r2SCAN+rVV10 run on HfNiBi in F-43m finished: mean energy of a set of vacancies = -0.99 eV
r2SCAN meta-GGA run on La₂IrPd₃Ge₄ (100) surface in P4mm finished: surface energy = 1.22 J/m²
r2SCAN meta-GGA run on Ta₅Sn in Cmmm finished: calculated band gap = 0.00 eV
r2SCAN meta-GGA run on Ta₁₈HgGe₁₁ in C2 finished: volume = 16.7 Å³ per atom
r2SCAN meta-GGA run on tau-V₂Co₂₁B₆ finished: shear modulus = 106 GPa, Young's modulus = 276 GPa
r2SCAN meta-GGA run on NaCaAlSi2O7 in P21 finished: volume = 12.2 Å³ per atom
r2SCAN meta-GGA run on InIrO₄ in P2₁/c finished: elongation of the equilibrium shape = 1.42, flatness of the equilibrium shape = 1.02, share of the equilibrium shape on its main form of face = 56 %, mean surface energy of the equilibrium shape = 1.31 J/m², formation energy of a 5 nm particle = -1.093 eV per atom, sphericity of the equilibrium shape = 0.88
r2SCAN meta-GGA run on ScTiO in P4/nmm finished: shear modulus = 75 GPa, Young's modulus = 193 GPa